* amorphous InGaZnO4, O atom (bonded to 3 In and 1 Zn; 3.55 Å from the defect) at interstitial H (charge -1; as H on metal; nearest metals In at 1.8 Å, In at 1.9 Å, Ga at 3.1 Å, Ga at 3.2 Å and Zn at 3.4 Å): r2SCAN meta-GGA (remark: not checked against measurements; a learned potential made the glass; usually not the lowest form at this charge; includes a lasting rearrangement of the glass; without the cell's charged background, about 0.2 eV higher per unit of positive charge; with the core hole its sign may differ) initial-state chemical shift of the O 1s binding energy from its mean in the defect-free film -0.34 eV, initial-state O 1s core-level binding energy shift relative to the same atom in the defect-free structure -0.04 eV